{"formula": "noncrystalline SiO₂ surface with 4.1 OH per 100 Å²", "case": "etch step (*O)2Si(OH)2 + H2O(g) → (*O)Si(OH)3 + *OH (H2O breaking the Si-O back bond; once the site has reacted with 1 H2O), initial d(Si-O) = 1.62, 1.63, 1.63, 1.64 Å at the reacting Si, 1.63 Å bond broken, cell area 1.45 nm²", "xc": "HSE06-D3(BJ)//r²SCAN+rVV10", "remark": "not checked against measurements; one patch of a glass that a learned potential made; one site of one small amorphous model; the surface is metastable, as it has a lower form", "reactant adsorption energy (negative if bound) [eV]": -0.73, "reaction energy from separated reactants to product [eV]": -0.45, "energy change on forming the product from the separated reactants at the most favourable site identified [eV]": -0.59}
{"formula": "H/Si(110) surface, H-covered everywhere but the reaction site", "case": "reaction Ge2H6(g) → Ge2H5* + H* (dissociative adsorption) at two top atoms that surface each other across a trough (bare Si and bare Si), 1.25 nm² supercell", "xc": "RPBE//r²SCAN+rVV10", "remark": "not checked against measurements", "adsorption energy before reaction (negative if bound) [eV]": 0.24, "reaction energy relative to the separated reactants [eV]": -1.95}